Computed values

formula & symmetry & case & functional & remark & result \\
\hline
zirconium nitride & Fm$\bar{3}$m, cubic & Mn substituting for Zr at the cation-centred (111) coherent twin boundary & r²SCAN & not checked against measurements; the reference site may not be converged & segregation energy at the site closest to the fault plane (negative = bound) 0.557 eV; ΔE$_{seg}$ (most favorable site near the fault, negative = segregation favored) -0.020 eV; change in fault energy per 1% of sites, estimated for a dilute random solid solution 7.6 mJ/m² \\
reaction Si2H6* → SiH3SiH2* + H* on Si-terminated CoSi2(111) precovered with 2.7 Me-amd per nm² & - & 1.49 nm² cell, Me-amd: N,N'-dimethylacetamidinate & optB88-vdW//rev-vdW-DF2 & not checked against measurements; the layer rearranges into a lower form than its reference; the layer rearranges into a higher form than its reference, and a lower one may exist; the layer has a lower arrangement that the search missed & ΔE of reaction with adsorbates at infinite separation -0.19 eV \\
atomic O adsorbed on Ru/Si-terminated CsCl-type RuSi(110) precovered with 14.4 Si per nm² & - & 0.97 nm² surface supercell & RPBE//rev-vdW-DF2 & the same calculation in rev-vdW-DF2 missed its lab check on clean surfaces & formation energy referenced to gas-phase H$_{2}$O and H$_{2}$ -1.04 eV; change in adsorption energy relative to the clean surface (positive = weaker binding) -1.30 eV \\
the gas-phase silylation MoBr4 + Si2Cl6 → Mo(SiCl3)Br3 + SiBrCl3 & - & - & PW6B95-D3(BJ)//ωB97X-D3(BJ) & not checked against measurements & transition-state enthalpy relative to the separated reactants at 298 K for the triplet pathway 139.1 kJ mol⁻¹ \\
amorphous In-Ga-Zn oxide (In:Ga:Zn = 2:3:1) & - & metal with a share of the trapped electrons at interstitial H (charge -1; with two electrons trapped on metals) & LAK on r²SCAN geometries & such values missed their lab check, which had only other elements; a learned potential made the glass; some sites may ionize in a larger cell; some sites aren't minima in HSE06; some sites include a lasting rearrangement of the glass; most sites are probably less stable than at charge +1 & mean magnitude of the ¹¹⁵In quadrupolar coupling constant C_Q over the 4 sites coordinated by 5 O 256 MHz \\
Ta2AlC & P63/mmc & F migration by the interstitial mechanism, at the highest saddle for diffusion within the (001) plane, F next to 2 Al and 1 Ta & r²SCAN & - & energy ħω of the lower of the two F modes transverse to the diffusion path (frozen lattice) 33 meV; higher vibrational energy ħω of F perpendicular to the migration path (host atoms fixed) 39 meV \\
cubic (zinc-blende) ZnS(110) with one H$_{2}$S per top Zn, 1/3 dissociated as SH + H & - & etch step *Zn + *SH + HF(g) + H2O(g) → *Zn-F + H2O(g) + H2S(g) (HF turning SH into H2S, with H2O as the proton's relay), surface unit cell of 1.22 nm² & HSE06-D3(BJ)//r²SCAN+rVV10 & not checked against measurements; the reference surface relaxed to a lower form & pre-reaction coadsorption energy of both molecules, negative when bound -1.10 eV; ΔE (separated reactants → separated products, best site) 0.37 eV \\
β-Ga2O3 & C2/m & C on O's site next to Hf on Ga's site, in its lowest form at each charge & DD-r²SCAN & the pair may not be bound; not checked against measurements & relaxation volume ΔV$_{rel}$ of the +1 charge state, Fermi energy at the valence band edge 11.9 Å3; V$_{rel}$ (q = +1, E$_{F}$ = CBM) 19.1 Å3; strain derivative of the defect formation energy, dE_f/dε, for biaxial tension in the (001) plane, q = +1, E$_{F}$ at the VBM -386 meV/%; strain coefficient of the formation energy for uniaxial stress along [100], tension positive, charge state q = +1, E$_{F}$ = VBM -148 meV/% \\
MgAl2O4 spinel & Fd-3m & Ru on Al's site, with the pure elements as reservoirs & rev-vdW-DF2 with HSE06 band edges & not checked against measurements & formation energy ΔE$_{f}$ with the Fermi level at the center of the bandgap 6.72 eV; equilibrium charge state for a mid-gap Fermi level 0.00 e \\
SiH$_{3}$Cl* → SiH$_{2}$Cl* + H* on Si-terminated IrSi(011) (b < a < c) with 19.1 Ir nm⁻² preadsorbed & - & 1.57 nm² surface supercell & harmonic transition-state theory on rev-vdW-DF2 & this method missed its lab check on clean surfaces' barriers; it may split as it lands; the saddle is mainly another motion than the bond's breaking & lg(k$_{fwd}$/s⁻¹) at 200 °C 10.6; lg(k$_{fwd}$/s⁻¹) at 300 °C 10.8; lg(k$_{fwd}$/s⁻¹) at 400 °C 11.0 \\
a-SnO$_{2}$ & - & one He atom, most stable site in a single supercell, center 1.52 Å from the nearest unperturbed host atom, shortest guest–host distance d(He–O) = 2.33 Å & r²SCAN on r²SCAN+rVV10 geometries & not checked against measurements; a learned potential made the glass; bonds of the glass change & solution energy E$_{sol}$ (gas-phase reference, negative = bound) 0.40 eV \\
monoclinic hafnium oxide & P2$_{1}$/c, monoclinic & tin at the hafnium position complexed with an interstitial copper atom, charge 0, spin 1/2, about C1 symmetry, nucleus: O with 1 Cu at 2.03 Å and 3 Hf at 2.12 to 2.18 Å, 2.58 Å from the atom with the most spin & r²SCAN on HSE06 geometries & this charge is never the stable one & ¹⁷O quadrupolar coupling constant C$_{Q}$ -2.38 MHz; spin density integrated over the atom's Voronoi cell 0.094 electrons \\
amorphous Ga-Zn oxide (Ga:Zn = 1:5) & - & O atom (bonded to 1 Ga and 2 Zn; 2.70 Å from the defect) at an O vacancy with one H 2.3 Å away (charge -1; as H on metal; the missing O was bonded to 1 Ga and 3 Zn; the metals nearest to the vacant site are Zn at 1.3 Å, Ga at 1.5 Å, Zn at 2.0 Å, Zn at 2.4 Å and Zn at 3.5 Å) & r²SCAN & such values missed their lab check; a learned potential made the glass; metals trap two of the electrons, and in HSE06 such forms are almost never as stable as charge +1 & ¹⁷O quadrupolar coupling constant C_Q 5.07 MHz; electric-field-gradient (EFG) asymmetry η 0.65 \\
the reaction N2O* → NO* + N* on Mo(110) precovered with 2.3 (EtCp) per nm² & - & 1.75 nm² cell & rev-vdW-DF2 & - & stretched N–N distance of the dissociating bond in the transition state 1.89 angstrom; magnitude of the TS imaginary frequency with the slab atoms held fixed 279 cm⁻¹; net QTAIM charge on the adsorbate in the transition state -1.83 e; ZPE correction to E$_{a}$,fwd -0.04 eV \\
SiH4 adsorbed on Si-terminated tetragonal MoSi2(112) precovered with 1.8 C6H6 per nm² & - & 1.65 nm² cell & rev-vdW-DF2 & this method missed its lab check on clean surfaces; the clean surface's cell may differ in width & change in adsorption energy relative to the clean surface (positive = weaker binding) -0.08 eV \\
nitrogen vacancy with an added hydrogen atom near the interface of Al$_{2}$O$_{3}$ deposited on GaN(0001) & - & 0.9 Å from the Al$_{2}$O$_{3}$/N-face GaN(000$\bar{1}$) interface (interface 2), on the GaN side & HSE & one site in one model; includes a wider rearrangement of the stack; the passivant doesn't stay bonded at the defect; an unsure charge correction; not checked against measurements & H removal energy referenced to the free atom at E$_{F}$ = (E$_{c}$ + E$_{v}$)/2 of GaN (positive if bound) 2.31 eV \\